[r²SCAN] intermetallic TiWCo3Al3 (P-4m2, #115): density of states within about 0.4 eV of the Fermi level = 0.564 states/eV per atom, spin polarisation near the Fermi level = -26.81 %, largest spin moment on one atom = 1.826 μB
[HSEsol] intermetallic Mg3Zn2Sn (P4/mmm, #123), neutral Zn-site vacancy, 54-atom cell (remark: doubtful): density of states within about 0.4 eV of the Fermi level = 0.283 states/eV per atom
[LDA] Sc2SeS (R3m) (remark: doubtful: the average over energy may be far from the value at the Fermi level itself, and can even change the other way): density of states within about 0.4 eV of the Fermi level = 0.371 states/eV per atom
[HSE06] intermetallic Mg5Zn (R32, #155), neutral antisite Mg on the Zn sublattice, 48-atom cell (remark: doubtful): density of states within about 0.4 eV of the Fermi level = 0.283 states/eV per atom
[PBEsol] intermetallic Zr3Fe2Cu (P4/mmm, #123): density of states within about 0.4 eV of the Fermi level = 0.840 states/eV per atom
[SG4] intermetallic RhAuCu14 (Amm2, #38), neutral antisite Au on the Cu sublattice (site 1 of 7), 48-atom cell: density of states within about 0.4 eV of the Fermi level = 0.392 states/eV per atom
[rVV10] zirconium tin sulfide (ZrSnS4) (P1, #1), Ta-on-Sn substitution (site 1 of 2), 1 in 4: density of states within about 0.4 eV of the Fermi level = 0.133 states/eV per atom
[r²SCAN] gold nickel antimonide (AuNiSb) (F-43m, #216), Hg-on-Au substitution, 1 in 8: density of states within about 0.4 eV of the Fermi level = 0.523 states/eV per atom
[r²SCAN] titanium tantalum antimonide (Ti2TaSb) (P4_2/mmc, #131), Nb-on-Ta substitution, 1 in 8: density of states within about 0.4 eV of the Fermi level = 1.220 states/eV per atom
[HSE06] tungsten arsenide (W2As3) (C2/m, #12), Co-on-W substitution (6-fold site), 1 in 12: density of states within about 0.4 eV of the Fermi level = 0.252 states/eV per atom
[LDA] intermetallic PtCuAl6 (Pmmm, #47): density of states within about 0.4 eV of the Fermi level = 0.326 states/eV per atom
[PBEsol] zirconium titanium nitride (ZrTi2N3) (P-3m1, #164): density of states within about 0.4 eV of the Fermi level = 0.373 states/eV per atom
[r²SCAN] tetragonal ZnV2O4 (remark: doubtful: the run may have ended in a false, metastable or unconverged electronic or spin state): density of states within about 0.4 eV of the Fermi level = 0.448 states/eV per atom
[optB88-vdW] NiCu2Al4 (I4/mmm), neutral Ni-on-Al antisite, 28-atom cell: density of states within about 0.4 eV of the Fermi level = 0.325 states/eV per atom
[vdW-DF2] intermetallic Pt12Pd3Ga (P4/mmm, #123), neutral Pd-site vacancy (site 1 of 2), 32-atom cell: density of states within about 0.4 eV of the Fermi level = 1.163 states/eV per atom
[PBEsol] scandium bismuth arsenide (Sc4BiAs2) (P2_1/m, #11), Sn-on-Bi substitution, 1 in 4: density of states within about 0.4 eV of the Fermi level = 0.644 states/eV per atom
[HSE06] Ti2WNb2C5 (R3m), neutral Ti vacancy (site 2 of 2), 40-atom cell: density of states within about 0.4 eV of the Fermi level = 0.223 states/eV per atom
[PBEsol] Zr2Ti3CrN6 (P-1), Hf substituting for Zr, 1 in 4: density of states within about 0.4 eV of the Fermi level = 0.410 states/eV per atom, spin polarisation near the Fermi level = -2.08 %, net spin moment of the cell = 3.101 μB, largest spin moment on one atom = 1.760 μB
[PBEsol] intermetallic BaMgAg (I4/mmm, #139), neutral Ba-site vacancy, 30-atom cell: density of states within about 0.4 eV of the Fermi level = 0.728 states/eV per atom
[HSE06] Pd2In3 (P-3m1), Ca substituting for In (11-fold site), 1 in 18: density of states within about 0.4 eV of the Fermi level = 0.258 states/eV per atom
[HSE12s] intermetallic Y6Zn5Al (Cmmm, #65), neutral Zn-site vacancy (site 3 of 3), 36-atom cell: density of states within about 0.4 eV of the Fermi level = 0.676 states/eV per atom
[r²SCAN] permingeatite (Cu3SbSe4), Mo-on-Cu substitution (site 1 of 2), 6.67% Mo: density of states within about 0.4 eV of the Fermi level = 0.378 states/eV per atom
[r²SCAN] hexagonal NbSi2: density of states within about 0.4 eV of the Fermi level = 0.304 states/eV per atom
[MS-PBEl] Ta2GaC MAX phase (P63/mmc), Bi substituting for Ta, 1 in 16: density of states within about 0.4 eV of the Fermi level = 0.354 states/eV per atom
[r²SCAN] RhIn2 (P4/mmm), Pd substituting for Rh, 1 in 8: density of states within about 0.4 eV of the Fermi level = 0.461 states/eV per atom
[vdW-DF-cx] intermetallic Sr2CaAg2Al7 (C2/m, #12), neutral Sr-site vacancy, 36-atom cell: density of states within about 0.4 eV of the Fermi level = 0.428 states/eV per atom
[HSE06] intermetallic WMo2Al (P4_2/mmc, #131): density of states within about 0.4 eV of the Fermi level = 0.349 states/eV per atom
[PBEsol] intermetallic Y2CuAl3 (P6_3/mmc, #194): density of states within about 0.4 eV of the Fermi level = 0.644 states/eV per atom, shear modulus (Hill average) = 58.94 GPa, Young's modulus (Hill average) = 144.0 GPa, elastic constant C11 = 175.0 GPa, elastic constant C12 = 47.54 GPa, elastic constant C13 = 41.96 GPa
[r²SCAN] V3C (Cmcm), Ta substituting for V (15-fold site), 1 in 18: density of states within about 0.4 eV of the Fermi level = 0.511 states/eV per atom
[HSE06] Zr2NbPd (P4/mmm): density of states within about 0.4 eV of the Fermi level = 0.730 states/eV per atom
[SOGGA] intermetallic Nb10LiGa7 (Cm, #8), far pair: density of states within about 0.4 eV of the Fermi level = 0.549 states/eV per atom
[rSCAN] Ba2Pt2Au2BiAsSb2 (Pm): density of states within about 0.4 eV of the Fermi level = 0.330 states/eV per atom